Calculated properties

## anti-Ruddlesden-Popper Ca₄Sb₂O, (001) biaxial strain, ε = -3%
PBE0@PBE results
calculated energy band gap: 2.28 eV

## BiSbS₃, ultrathin sheet, in the unit cell of BiSbSe₃
HSE06 hybrid DFT results
calculated direct band gap: 1.673 eV

## Ba3Ti2SnO9 (Cmmm), +1.5% biaxial strain in the (010) plane
SevenNet-0 (machine-learned potential) results
mean atomic volume: 13.9 Å³/atom

## Pb₂CoReO₆ (I4/m)
SevenNet-0 (machine-learned potential) results
remark: without LO-TO splitting
highest-frequency Γ mode without LO–TO splitting: 666 1/cm